- Cu-substituted ZnTe (F-43m, Zn-site dopant fraction 6.25%, dopant concentration 1.1×10²¹ cm⁻³), periodic impurity array (q = 0), undoped r2SCAN+rVV10 latt. params., w/o SOC: LAK on r2SCAN geometries (remark: not checked against measurements) number of free holes per dopant atom 1
- polar orthorhombic (Pca21) Hf0.5Zr0.5O2 with Y on 3.12% of the cation sites and F on 1.56% of the anion sites, stress-free, one quasi-random Zr16Hf15YO63F cell, uniform polarization reversal with the polar and spacer layers swapping roles: PBEsol (remark: not checked against measurements) reaction energy of polarization switching, E_final − E_initial, without dopant rearrangement 16.1 meV per formula unit, P_s along c (ΔP/2) 52.9 μC/cm²
- hydroxylated (0001) surface of wurtzite ZnO with 5.6 bridging OH groups per nm², surface O atom (bonded to H and Zn, and to Si of the adsorbate; donating an H bond to O; 0.5 Å above the adsorbate-free surface's top heavy atom) beside intact adsorbed SiMe2(NMe2)2, adsorption density 0.92 nm⁻²: HSE06 ΔSCF on r2SCAN+rVV10 geometries (remark: its lab check passed, but had no case like this; the slab has an unscreened polarization field; the slab's own field lowers the top's lines by roughly 0.2 eV against the substrate's; a bond of the surface opens) E_B(O 1s) (adsorbate-free surface E_vac = 0, calibrated to one experimental line) 534.43 eV, E_B(O 1s) − E_B(substrate O 1s) 1.32 eV
- cubic PtAl2 (space group Fm-3m), Sc dopant on a Pt site (Sc_Pt), chemical-potential range limited by precipitation of the pure elements or by vacancies forming spontaneously, without other compounds as competing phases: RPBE on r2SCAN geometries (remark: not checked against measurements) solution energy of Sc under Pt-rich conditions, relative to bulk Sc 3.94 eV, solution energy of Sc under Al-rich conditions, relative to bulk Sc 1.30 eV
- reaction Si3H8* → SiH3SiH2SiH2* + H* on Si-terminated IrSi(011) (axes b < a < c) precovered with 4.4 PF3 per nm², 1.57 nm² of surface per periodic cell: RPBE//rev-vdW-DF2 (remark: it binds differently on the clean surface; the clean surface's value is doubtful) coverage-induced shift of the transition-state energy from its clean-surface value, both relative to the gas phase 1.77 eV
- indium zinc oxide (amorphous, 1 In per 2 Zn), O atom (bonded to 3 In and 1 Zn; to 2 In and 2 Zn without the defect; 2.63 Å from the defect) at interstitial H (charge -1; as H on metal; nearest metals Zn at 1.9 Å, In at 1.9 Å, Zn at 1.9 Å, Zn at 3.2 Å and Zn at 3.2 Å): HSE06 on r2SCAN geometries (remark: such values missed their lab check; a learned potential made the glass; usually not the lowest form at this charge; includes a lasting rearrangement of the glass) ¹⁷O C_Q 2.11 MHz
- surface step Al(CH3CH(CH2)CH3)3(a) → Al(CH3CH(CH2)CH3)2(a) + CH3CH(CH2)CH3(a) over the Al-terminated (100) surface of NiAl: harmonic transition-state theory on RPBE//rev-vdW-DF2 (remark: the reactant is unbound in this method, so this means little) log10 of the forward rate constant in s⁻¹ at 200 °C 12.9, log10 of the forward rate constant in s⁻¹ at 300 °C 12.9, log10 of the forward rate constant in s⁻¹ at 400 °C 12.9
- a-InGaZnO4, reaction Zn-O + NH3 → Zn-NH2 + H-O of one molecule with one Zn-O bond, at a representative 2.01 Å Zn–O bond, attacked Zn coordinated by 4 O, leaving O by 2 Zn and 2 In at 107°, 118° and 127° to the bond: PBE0-D3(BJ) on r2SCAN+rVV10 geometries (remark: not checked against measurements; a learned potential made the glass; other bonds change too; the search is unsure in glasses with a metal) relative energy ΔE of the reactant complex (free gas + empty glass = 0) 2.22 eV
- GaN(10-10) with NH2 and H coadsorbed one per site on all first-layer Ga and N atoms respectively, band of the wag of NH2 bonded to Ga (one mode per cell) at the reacting site after the step N-H* + SiMe3(NMe2) → N-SiMe3* + HNMe2, cell covering 1.0 square nanometres: r2SCAN+rVV10 (remark: not checked against measurements; the product may have lower forms) surface-normal component of the infrared intensity per cell 0.2 km/mol
- amorphous Ga-Zn oxide (Ga:Zn = 1:2), Zn atom (with a share of the trapped electrons; neighbours O at 1.89 and 1.99 Å; nearest metal Zn at 2.41 Å; 4.13 Å from the defect) at interstitial H (charge -1; as a hydroxyl; nearest metals Ga at 2.4 Å, Ga at 2.6 Å, Zn at 2.6 Å, Zn at 2.8 Å and Zn at 3.0 Å): LAK on r2SCAN geometries (remark: such values missed their lab check; a learned potential made the glass; metals trap two of the electrons, and in HSE06 such forms are almost never as stable as charge +1) ⁶⁷Zn C_Q 48.4 MHz, EFG tensor asymmetry 0.41
- wurtzite AlN, pair made of an O dopant on a N site and a Li dopant on an Al site (O_N–Li_Al), charge -1, atom: O with 3 Al at 1.85 to 1.86 Å and 1 Li at 2.18 Å, part of the defect: r2SCAN ΔSCF (remark: such values missed their lab check) O 1s BE shift referenced to the oxygen-on-nitrogen defect with charge +1 -1.74 eV, initial-state component of the O 1s XPS chemical shift, referenced to oxygen substituting for nitrogen in the +1 charge state -1.95 eV, final-state relaxation contribution to the O 1s BE shift (reference: O on the N sublattice at charge +1) 0.21 eV
- monoclinic HfO2 (space group P2_1/c), pair made of the H interstitial and a Nb dopant on a Hf site (H_i–Nb_Hf), net magnetization 0 μB (q = +2), 1 μB (q = +1), metastable geometry for q = +1: r2SCAN (remark: the pair isn't bound at some charges; this method missed its lab check) trap level E_t − E_v (+/2+) 2.96 eV, trap depth E_c − E_t (+/2+) 1.63 eV
- monoclinic HfO2(010) between TiN(001) electrodes with 7.5 more O per nm², Hf atom (bonded to 5 O at 2.03 to 2.27 Å and 1 N at 2.05 Å; bonded to the added N; 3.0 Å into the monoclinic HfO2(010) from the electrode's outer plane) at N on O's site (1.5 Å into the monoclinic HfO2(010) from the electrode's outer plane) in a stack: PBEsol ΔSCF on r2SCAN geometries (remark: atoms' shifts narrowly missed their lab check; one small model of the interface; includes a wider rearrangement of the stack; the oxide's binding energies are probably too high) Hf 4f binding-energy shift from gaseous HfF4 (Fermi-level reference for the solid, vacuum-level reference for the gas) -9.14 eV
- amorphous oxide with a metal composition of In:Ga:Zn = 2:1:3, O atom (bonded to 2 In and 2 Zn at 1.93 to 2.19 Å), defect-free, melt-quenched sample 7: r2SCAN with semicore states (remark: such values missed their lab check; a learned potential made the glass; the sign means little, as η is near 1) ¹⁷O C_Q 2.31 MHz
- the reaction Rh(C2H4)2(Cp)* → Rh(C2H4)2* + (Cp)* on Rh(111) precovered with 5.1 O per nm², 1.57 nm² cell: rev-vdW-DF2 (remark: this method missed its lab check on clean surfaces' barriers; the clean surface's value is doubtful; only an estimate, as no saddle converged) coverage-induced shift of the transition-state energy from its clean-surface value, both relative to the gas phase 0.53 eV
- monoclinic ZrO2 (space group P21/c), Ir on Zr's site, charge +3, spin 2, about C1 symmetry, nucleus: O with 1 Ir at 1.92 Å and 2 Zr at 2.15 to 2.16 Å, 1.92 Å from the atom with the most spin: PBEsol on HSE06 geometries (remark: not a gapped ground state in this method) Fermi contact hyperfine coupling a_iso of ¹⁷O -1.69 MHz, electron–nuclear dipolar coupling constant T for ¹⁷O (A∥ = A_iso + 2T) -4.43 MHz, ¹⁷O NQCC -4.33 MHz, ∫(ρ↑ − ρ↓) dV over the atom's Voronoi cell 0.158 electrons
- bare Ir(111), band of the antisymmetric Mo-Cl stretch of Cl bonded to Ir and Mo (one mode per cell) at the reacting site after the step MoOCl4 → MoOCl3* + Cl*, 1.0 nm² cell: r2SCAN+rVV10 (remark: the product may have lower forms) d_avg of the bonds involved in the stretching mode 2.392 Å, Cartesian force constant of the bonded pair projected onto the bond axis 6.4 eV/Å², assigned motion's contribution to the vibrational band 78 %
- hexagonal Ti2AlN (space group P6_3/mmc), In dopant on a N site (In_N): r2SCAN (remark: not checked against measurements) heat of solution of indium (references: bulk In, N2) 10.86 eV
- diamond-cubic Ge (space group Fd-3m), Al on Ge's site next to S on Ge's site, net spin 0 μB at charge +1 and 1 μB at charge 0: r2SCAN + one-dimensional multiphonon theory with HSE06 coupling (remark: depends on the cell's size; other routes probably dominate; such values missed their lab check badly, and real capture can be far faster) direct NMP hole capture cross section, 300 K, charge state 0 1.4e-20 cm²
- ScF3(100) (5-fold-coordinated site), reaction Sc* + PEt3(g) → Sc(PEt3)* at a top Sc atom (originally bonded to 5 F), simulation cell with a 1.62 nm² cross-section parallel to the surface: r2SCAN+rVV10 (remark: not checked against measurements; includes a rearrangement of the surface) ΔE_uptake of the ligand -1.86 eV
- hexagonal La2O3, pair made of an O self-interstitial and a Hf dopant on a La site (O_i–Hf_La), charge 0, spin 1/2, about Cs symmetry, nucleus: La with 7 O at 2.33 to 2.92 Å, 5.27 Å from the atom with the most spin: HSE06 (remark: this charge is never the stable one; the isotropic part lacks core polarization) A_iso(¹³⁹La) -5.94 MHz, anisotropic HF constant b of ¹³⁹La (defined by A∥ = a + 2b) 0.53 MHz
- GaSb(110) surface without adsorbates, reaction Ga(CH3)3(g) → Ga(CH3)2* + CH3* (dissociative adsorption; Ga(CH3)2 goes to the Sb atom and CH3 to the Ga atom) at two bonded surface atoms (bare Ga and bare Sb), cell cross-section 1.58 nm² parallel to the surface: rev-vdW-DF2//r2SCAN+rVV10 (remark: r2SCAN+rVV10 missed its lab check on barriers) E_a from the adsorbed state 0.28 eV, apparent barrier referenced to separated reactants -0.40 eV, E_a,rev 0.59 eV, ΔE‡_overall, largest rise from any state to a subsequent one 0.28 eV
- Si_Hf–V_O pair at the 180° domain wall lying in the (100) plane of the polar o-phase (Pca2₁) of HfO2, DW with inverted tetragonal pattern and registered polar layers, defect charge 0, at (0, 0, 0) and (0.25, -0.25, 0.25) in non-polar parent-cell coordinates, 3c-O site, wall area per defect 51 Å²: r2SCAN+rVV10 min. Si bond length (most stable DW site) 1.69 Å, Bader charge of Si at its most stable site at the domain wall 1.96 e, minimum Si bond length in the lower-energy domain 1.67 Å, Q_B(Si), lower-energy domain 3.30 e
- hexagonal MoC (space group P-6m2), Os diffusion via vacancies, Mo-site substitutional–vacancy pair, vacancy also on the Mo site: RPBE on r2SCAN geometries (remark: not checked against measurements) E_b(solute–vacancy), with E_b > 0 for attraction 0.29 eV
- Al on Si's site with added H near the interface of nitrided SiO2 on 4H-SiC(11-20), interface 1, 2.1 Å inside the 4H-SiC: HISS (remark: one site in one model; shallow levels aren't counted; its depth differs with its charge) equilibrium defect charge for any Fermi-level position in the band gap of 4H-SiC 0.00 e
- α-quartz SiO2(0001) surface with 9.7 geminal OH groups per nm², etch step (*O)SiF3 + PF3(g) → *OPF2 + SiF4(g) (PF3 breaking the last Si-O back bond; once the site has reacted with 1 HF), computational cell spanning 1.44 nm² in the surface plane: rev-vdW-DF2//r2SCAN+rVV10 (remark: not checked against measurements; a better way to the gas may need less) desorption energy E_des of the volatile product 0.24 eV
- clean Al(111), reaction SiH3(NiPr2) → SiH3* + NiPr2* (dissociative adsorption), cell cross-section 1.10 nm² parallel to the surface: r2SCAN+rVV10 ZPE correction to the activation barrier, relative to the adsorbed state -0.05 eV, ZPE correction to the apparent activation barrier, measured from the separated reactants -0.06 eV, zero-point energy correction to the adsorption energy before reaction -0.02 eV, ZPE correction to the reaction energy, separated reactants → product -0.08 eV
- Si–Si bond scission in SiH(SiH3)(OH)-SiH3 (Si cluster model) by aqueous F⁻ in the presence of NH4⁺, 3 extra explicit H2O, [preassociated etchant] = 1 M, associative mechanism: ωB97M-V/SMD//B3LYP-D4 (remark: this method missed its lab check) gas-phase electronic contribution to ΔG‡ at 25 °C -19.2 kJ mol⁻¹, continuum solvation correction ΔΔG_solv to the free-energy barrier at 25 °C 16.4 kJ mol⁻¹, zero-point energy contribution to the Gibbs free energy of activation at 25 °C 7.4 kJ mol⁻¹, ΔH‡_thermal (25 °C, excl. ZPE) -0.7 kJ mol⁻¹, entropic contribution (−TΔS‡) to the Gibbs free energy of activation at 25 °C 55.7 kJ mol⁻¹
- the reaction Si3H8* → SiH3SiH2* + SiH3* on Si-terminated NiSi2(111) precovered with 7.8 CO per nm², 1.15 nm² cell: harmonic transition-state theory on RPBE//rev-vdW-DF2 (remark: the layer has a lower arrangement that the search missed; counts from the reactant's rearranged layer; the top may be too high, as its layer is in a higher form than the reactant's; the layer is metastable; only an estimate, as no saddle converged) common logarithm of the reaction probability per surface collision from the gas phase at 300 °C, layer blocking not included -31.0
- 4H-SiC (space group P6_3mc), pair made of a Ti dopant on a Si site and a N dopant on a C site (Ti_Si–N_C), 4H polytype, charge 0, spin 1/2, on the hexagonal site of C and the quasi-cubic site of Si, about Cs symmetry, nucleus: Ti with 3 C at 2.01 to 2.13 Å and 1 N at 2.11 Å, part of the defect and with the most spin: PBEsol on HSE06 geometries (remark: not checked against measurements) nuclear quadrupole coupling constant C_Q of ⁴⁷Ti -21.6 MHz
- vacant In site close to the coherent, pseudomorphic In0.5Ga0.5As/InP(001) interface, In0.5Ga0.5As side of interface 1, depth 2.2 Å, 4 As first neighbours: r2SCAN (remark: one site in one model; one charge is only metastable; the defect moves or rebonds away from this site; not converged with the cell's size; a broken-symmetry spin state; the same calculation in HSE06 missed its lab check) (0/-1) charge transition level above the VBM of In0.5Ga0.5As 0.22 eV
- theta-Al2O3 (space group C2/m), pair made of an Al monovacancy and a N dopant on an O site (V_Al–N_O), charge +4, at a 3-fold site of O, Cs symmetry, atom: the defect's N, with 3 O as neighbours: r2SCAN (remark: the structure may be metastable in r2SCAN) Einstein wavenumber ν̃_E in the stiffest direction with the remaining atoms held fixed 1227 cm-1, middle principal Einstein frequency of the atom with the rest of the lattice held fixed 1222 cm-1, Einstein wavenumber along the softest principal axis (all other atoms fixed) 663 cm-1